According to PBEsol, the band of the umbrella of GeH3 bonded to Ge (2 modes per cell) at the reacting site after the step Ge2H6(g) → GeH3* + GeH3* (at neighbouring atoms of two dimers in one row (bare Ge and bare Ge)) on otherwise H-covered Si(001)-2×1 (2.4 nm² cell) (remark: not checked against measurements; the product may have lower forms; rough, from few k-points) has an infrared intensity (per cell, summed over both in-plane directions) of 260 km/mol. According to r²SCAN+rVV10, the band of the symmetric C-H stretch of CH3 bonded to O (2 modes per cell) at the reacting site after the step O-H* + Si(nPr)(OMe)3 → O-Si(nPr)(OMe)2* + MeOH on amorphous SiO₂ surface with 4.1 OH groups per nm² (1.5 nm² cell) (remark: not checked against measurements; one small patch, and a learned potential made the glass; the product may have lower forms) has an infrared intensity (per cell, field normal to the surface) of 24 km/mol.